DFT-r2SCAN gives an interstitial aluminum atom in anti-bixbyite zinc nitride (remark: with one Zn atom pushed out of its site, may include the filling of a band) a voltage for one added Al atom of -0.62 V.
r²SCAN+rVV10 predicts that an interstitial aluminum atom in Zn4TeSe3 [R3m, rhombohedral] has a voltage for one added Al atom of -1.26 V, a volume that one added Al atom takes up of 28.1 Å³ and a change of the cell's net moment with one Al atom added of 0.89 μB.
DFT-r2SCAN predicts that an interstitial aluminum atom in dinickel nitride [P4/mmm, tetragonal] (remark: with one Ni atom pushed out of its site) has a voltage for one added Al atom of -0.20 V and a volume that one added Al atom takes up of 9.8 Å³.
DFT-r2SCAN gives an interstitial aluminum atom in Ni4ZrHf2Si4 [Immm, orthorhombic] a voltage for one added Al atom of -1.06 V, a volume that one added Al atom takes up of 20.0 Å³ and a change of the cell's net moment with one Al atom added of 0.00 μB.
DFT-r2SCAN predicts that an interstitial aluminum atom in Ti4GeN2 [Cmcm, orthorhombic] (remark: with one N atom pushed out of its site) has a voltage for one added Al atom of -1.75 V and a volume that one added Al atom takes up of 23.9 Å³.